formula, system, method, remark, intrinsic-atomic-orbital (IAO) charge of In (ground state) [e]
bilayer of a-Al2O3 on top of a-InGaZnO4, In atom (bonded to 4 O at 2.03 to 2.17 Å; 3.7 Å from the defect's centre; 0.5 Å into the amorphous InGaZnO4 from the interface) at an O vacancy with added N (charge +5; 3.5 Å into the amorphous InGaZnO4 from the interface) in a stack, HSE06, one small model of the interface; includes a wider rearrangement of the stack; an unsure alignment; atoms move off their sites; the defect has rebonded away from its first site, 1.28